zinc-blende GaAs in F-43m, interstitial O, neutral, 1e20 defects/cm³, 300 K, relaxation-time approximation | r²SCAN + T-matrix and Boltzmann transport (remark: this method missed its lab check; rough, as an atom is too loosely held to be harmonic; its structure depends on the supercell's size) | frequency below which phonons contribute 50% of κL 1.6 THz | phonon mean-free-path threshold below which 50% of heat conduction occurs 170 nm
rock salt AlN with Mg on 4.17% of the cation sites and Sn on 4.17% of the cation sites, stress-free, one quasi-random Al44Mg2Sn2N48 cell | r²SCAN+rVV10 (remark: not checked against measurements) | lattice parameter a 4.074 Å
OH on clean InP(110), molecularly adsorbed at 0.68 per nm² | r²SCAN+rVV10 | shortest O(adsorbate)-In(surface) bond length 2.20 Å | largest-magnitude change in O-H bond length on adsorption (signed) 0.000 Å
(Nb, N) co-substituted perovskite SrTiO3 (1 Nb on Ti sites and 1 N on O sites per 4 formula units), stress-free P4 cell, most stable ordering found, pseudocubic frame with a ≤ b ≤ c | r²SCAN+rVV10 (remark: this method missed its lab check; functionals disagree on whether it's polar; the cell is polar, so this may be a frozen ferroelectric's response; omits the quantum motion that keeps real SrTiO3 non-polar) | soft-mode frequency along the a axis 56 cm^-1 | soft TO mode frequency for E ∥ b 56 cm^-1 | soft phonon frequency for polarization along c 142 cm^-1 | proportion of the ionic dielectric response along a arising from the soft phonon 0.51 | fraction of the b-axis ionic permittivity due to the soft mode 0.51 | soft-mode dielectric strength normalised to the sum over all polar phonons (E ∥ c) 0.27
gaseous SnBr3, name: tin tribromide | ωB97M-V//ωB97X-D3(BJ) (remark: not checked against measurements) | IE_v 9.10 eV | adiabatic ionization potential 8.26 eV | electron affinity (vertical) 3.29 eV | adiabatic EA 4.01 eV | vertical electron detachment energy of the anion 4.41 eV
rocksalt MgO/BeO (110) superlattice, 1:1 cation-layer sequence, relaxed to zero stress, P21, apc ≤ bpc | PBEsol on r²SCAN+rVV10 geometries (remark: not checked against measurements; the rock-salt cell is probably only metastable) | average a-axis dynamical effective charge of oxygen -1.92 e | mean oxygen dynamical effective charge along the b axis -1.76 e | mean cc component of the Born effective charge tensor of O -1.89 e
two-atom system of uncharged Si and Xe in free space, energy: CM frame, scattering: classical, potential: repulsive part, state: lowest found | scalar-relativistic Hartree-Fock (remark: not checked against measurements) | momentum-transfer cross section at 100 eV 4.72 Å² | momentum-transfer cross section at 300 eV 2.63 Å² | momentum-transfer cross section at 1000 eV 1.30 Å² | momentum-transfer cross section at 3000 eV 0.610 Å²
gas-phase oxidative addition NbCp(CO)3 + HCl → NbHCpCl(CO)3 | ωB97M-V//ωB97X-D3(BJ) (remark: this method missed its lab check on transition metals' reaction enthalpies) | ΔHr(T = 298 K) -177.7 kJ/mol | reaction Gibbs energy ΔrG at 100 °C and 1 bar -122.4 kJ/mol | reaction Gibbs energy ΔrG at 200 °C and 1 bar -107.5 kJ/mol | reaction Gibbs energy ΔrG at 300 °C and 1 bar -92.6 kJ/mol | reaction Gibbs energy ΔrG at 400 °C and 1 bar -77.8 kJ/mol